{"compound": "La3P2S", "space_group": "P-3m1, no. 164", "method": "MACE-MPA-0 (machine-learned potential)", "remark": "without LO-TO splitting", "highest Γ-point phonon frequency [cm⁻¹]": 254}